Computed values

TASK gives a near-interface Si dangling bond (two C and one O back-bonds) at SiO2/3C-SiC(001) (0.8 Å into the 3C-SiC from interface 2) (remark: one site in one model; shallow levels aren't counted) a stable charge with the Fermi level at the VBM of 3C-SiC of 1 e and a stable charge with the Fermi level at the CBM of 3C-SiC of 0.00 e.